Computed values

Task: estimate the hybrid DFT (HSE06) result for SrSbAs (space group Cm).
Answer: calculated band-gap energy 0.00 eV

Task: estimate the hybrid DFT (HSE06) result for Li4CrNbTe2O12 (space group P1).
Answer: calculated band-gap energy 2.76 eV

Q: What does DFT (r2SCAN) give for TlZnP3O9 (space group Pbcm)?
A: The calculated band-gap energy is 4.85 eV.

Q: What does hybrid DFT (HSE06) give for FeNb4Se8 (space group P63/mmc)?
A: The calculated band-gap energy is 0.00 eV.
Measurements on FeNb4Se8 (P63/mmc) find a band gap of 0 eV (metallic, no gap).

Q: What does r²SCAN+rVV10 give for ordered K0.5Na0.5TlCl2 (space group P2/m)?
A: The calculated band-gap energy is 3.37 eV.

Task: estimate the hybrid DFT (HSE06) result for the sodium silver iridium bromide NaAg2IrBr8 (space group P-1).
Answer: calculated band-gap energy 0.72 eV

Task: estimate the hybrid DFT (HSE06) result for TlCuTeS3 (space group Cmcm).
Answer: calculated band-gap energy 0.00 eV

Task: estimate the DFT (r2SCAN) result for Mg2Sb (space group C2/m).
Answer: calculated band-gap energy 0.00 eV

Q: What does hybrid DFT (HSE06) give for Y3TeI7 (space group P3m1)?
A: The calculated band-gap energy is 3.00 eV.

Q: What does DFT (r2SCAN) give for MgIrZnSi (space group P63mc)?
A: The calculated band-gap energy is 0.00 eV.

Q: What does hybrid DFT (HSE06) give for PaFeCoH6 (space group P-6m2)?
A: The calculated band-gap energy is 0.00 eV.

Q: What does hybrid DFT (HSE06) give for K2Cu3FeF12 (space group P-1)?
A: The calculated band-gap energy is 1.23 eV.

Q: What does DFT (r2SCAN) give for MnNi14As (space group P4/mmm)?
A: The calculated band-gap energy is 0.00 eV.

Task: estimate the hybrid DFT (HSE06) result for HgMo(SO4)2 (space group R-3).
Answer: calculated band-gap energy 1.23 eV

Task: estimate the r²SCAN+rVV10 result for Ba4P2S (space group Fd-3m).
Answer: calculated band-gap energy 1.25 eV

Task: estimate the hybrid DFT (HSE06) result for C14H18N4O2 (space group P-1).
Answer: calculated band-gap energy 2.76 eV

Q: What does hybrid DFT (HSE06) give for BaSr2RuO6 (space group P21/c)?
A: The calculated band-gap energy is 1.13 eV.

Q: What does hybrid DFT (HSE06) give for NaDyNiWO6 (space group P2_1) (remark: 4f levels left out)?
A: The calculated band-gap energy is 4.37 eV.

Task: estimate the GW (G0W0@r²SCAN) result for the manganese niobium oxide Mn3Nb6O11 (space group P-3m1).
Answer: calculated band-gap energy 1.16 eV

Q: What does hybrid DFT (HSE06) give for the thallium copper plutonium selenide Tl2Cu2PuSe4 (space group C2/m)?
A: The calculated band-gap energy is 0.36 eV.

Q: What does r²SCAN+U give for the cesium molybdenum fluoride Cs3MoF6 (space group Fm-3m)?
A: The calculated band-gap energy is 3.80 eV.

Task: estimate the r²SCAN+rVV10 result for the barium strontium telluride BaSr2Te3 (space group Immm).
Answer: calculated band-gap energy 2.00 eV

Task: estimate the DFT (r2SCAN) result for Li3Ce2ZrSe6 (space group C2/m).
Answer: calculated band-gap energy 0.07 eV

Q: What does hybrid DFT (HSE06) give for the manganese gallium oxide Mn3Ga2O8 (space group C2/m)?
A: The calculated band-gap energy is 2.97 eV.